Calculations on RhIn2 (Cmc21) with DFT (PBEsol) yield a ΔE_f of -0.3 eV/atom.
With r²SCAN+D3(BJ), we obtain for CaAl2Se4 (I-4) a ΔE_f of -1.4 eV/atom.
With DFT-LDA, we obtain for W6PtGa (Pm-3) a ΔE_f of 0.0 eV/atom.
Calculations on PbZn4SeTe4 (I4/mmm) with DFT (PBEsol) yield a ΔE_f of -0.2 eV/atom.